DFT results

Mo2N3Sr (No. 187) was studied in r2SCAN+rVV10, where its D_calc equals 7.83 g/cm3, its energy relative to competing phases equals 137 meV/atom, its crystal binding energy relative to isolated atoms equals 5.45 eV/atom and its density of states at the Fermi level equals 0.17 per eV per atom. ErZrOs2 (P4/mmm) was studied in PBEsol, where its D_calc equals 14.93 g/cm3 and its density of states at the Fermi level equals 0.44 per eV per atom. L10 IrTi was studied in r2SCAN, where its D_calc equals 13.41 g/cm3, its energy relative to competing phases equals 24 meV/atom, its crystal binding energy relative to isolated atoms equals 6.84 eV/atom and its density of states at the Fermi level equals 0.93 per eV per atom. Within r2SCAN+rVV10, ScAlO3 (P63/mmc) is found to have a D_calc of 3.87 g/cm3, an energy relative to competing phases of 25 meV/atom and a crystal binding energy relative to isolated atoms of 6.92 eV/atom. As measured, ScAlO3 (perovskite, Pnma) has a density of 4.28 g/cm³. cubic perovskite CoLaO3 was studied in r2SCAN+U, where its D_calc equals 7.48 g/cm3 and its energy relative to competing phases equals 42 meV/atom. In experiments on CoLaO3 (R-3c), the density is 7.28 g/cm³ (298 K, theoretical density from lattice constants). Within PBE, LuSi (No. 62) is found to have a D_calc of 8.42 g/cm3, an energy relative to competing phases of -75 meV/atom, a crystal binding energy relative to isolated atoms of 5.16 eV/atom and a density of states at the Fermi level of 0.42 per eV per atom. Measurements on LuSi (Cmcm) find a density of 8.461 g/cm³ (X-ray). Within r2SCAN+rVV10, TaV (Cmmm) is found to have a D_calc of 12.04 g/cm3, an energy relative to competing phases of 159 meV/atom, a crystal binding energy relative to isolated atoms of 6.58 eV/atom and a density of states at the Fermi level of 1.00 per eV per atom. perovskite KZnF3 (Pm-3m) was studied in r2SCAN, where its D_calc equals 4.05 g/cm3, its energy relative to competing phases equals -23 meV/atom and its crystal binding energy relative to isolated atoms equals 3.83 eV/atom. Experimentally, it has a density of 4.024 g/cm³ (cubic perovskite, 295 K, X-ray density).